r2SCAN+rVV10 gives a surface Mo atom (bonded to 2 H and 10 Mo, and to P of the adsorbate; 0.1 Å above the adsorbate-free surface's top heavy atom) beside intact adsorbed PH3 on bare Mo(110) (coverage 0.89 per nm²) (remark: at best metastable, as a reacted form is lower) a d_min(Mo–H) of 2.11 Å, a distance from Mo to its farthest bonded H neighbor of 2.12 Å, a d_min(Mo–Mo) of 2.72 Å, a d_max(Mo–Mo) of 3.17 Å and a Mo–P bond length to the adsorbate of 2.86 Å.